trigonal ordered GaSe0.25S0.75 [P3m1, trigonal], biaxially strained by -2.4% in the (0001) plane by DFT-LDA => cell volume per atom 20.8 A^3/atom
tetragonal Co4FePt3 [I4/mmm, tetragonal], biaxially strained by +2% in the (001) plane by GGA-PBE => cell volume per atom 13.2 A^3/atom
tetragonal ordered MgSe0.8Te0.2 [I-4m2, tetragonal] by PET-MAD-S 1.6 (machine-learned potential) => cell volume per atom 27.7 A^3/atom
trigonal ordered SnS1.5Se0.5 [P3m1, trigonal] by rev-vdW-DF2 => cell volume per atom 23.8 A^3/atom
tetragonal As2Pd2Sr [I4/mmm, tetragonal] by r2SCAN meta-GGA => cell volume per atom 19.9 A^3/atom
monoclinic K3O6SbV2 [C2/m, monoclinic] by PBE+U => cell volume per atom 14.0 A^3/atom
monoclinic N3NbTa3Zr2 [Cm, monoclinic], biaxially strained by +1.5% in the (001) plane by GGA-PBEsol => cell volume per atom 14.1 A^3/atom
tetragonal HfO6Pb2Ti [P4mm, tetragonal] by GGA-PBEsol => cell volume per atom 13.3 A^3/atom